DFT results

[r2SCAN+rVV10] PrCrO3 (Pnma): electron effective mass = 1.07 m_e
[HSE06 with spin-orbit coupling where it matters, over all directions] scheelite-type silver pertechnetate (I41/a): electron effective mass = 1.40 m_e
[r2SCAN, without spin-orbit coupling, over all directions] cadmium zinc oxide (CdZn2O3) (Cc): electron effective mass = 0.14 m_e
[r2SCAN+rVV10] Dy3O3Sb (C2/m): electron effective mass = 2.57 m_e
[HSE06 with spin-orbit coupling where it matters, over all directions] diindium trioxide (Pbcn): electron effective mass = 0.20 m_e [measured: In2O3 (Ia-3): electron mass 0.3 m_e (crystalline)]
[HSE06 with spin-orbit coupling where it matters, over all directions] Zn2SnGeN4 (Pmn21): electron effective mass = 0.18 m_e
[r2SCAN+rVV10] lithium hexafluorotantalate (R-3): electron effective mass = 17.44 m_e
[r2SCAN+rVV10] C3A (R-3m): electron effective mass = 0.46 m_e
[r2SCAN+U+rVV10, without spin-orbit coupling, over all directions] La2MgNiO6 (R-3): electron effective mass = 1.37 m_e
[r2SCAN, over all directions] β-plumbous oxide: electron effective mass = 0.33 m_e
[r2SCAN+rVV10, without spin-orbit coupling, over all directions] Cs2MgFe(CN)6 (Fm-3m): electron effective mass = 2.06 m_e
[DFT (r2SCAN)] calcium lanthanum aluminum sulfide (CaLa3AlS7) (P63): electron effective mass = 2.48 m_e